At the HSE12 level, InSc2YN [P4/mmm, no. 123] shows a stiffness matrix element C33 of 227.0 GPa, a stiffness matrix element C44 of 79.42 GPa, a ν_VRH of 0.189, a longitudinal wave velocity of the polycrystalline aggregate of 6.417 km/s, a vt (polycrystal) of 3.973 km/s and an elastic Debye temperature θD of 487.9 K.
According to HSE06, CuTiHf [P4/nmm, no. 129] has a stiffness matrix element C33 of 171.0 GPa, a stiffness matrix element C44 of 71.65 GPa, a ν_VRH of 0.292, a longitudinal wave velocity of the polycrystalline aggregate of 4.660 km/s, a vt (polycrystal) of 2.525 km/s and an elastic Debye temperature θD of 325.7 K.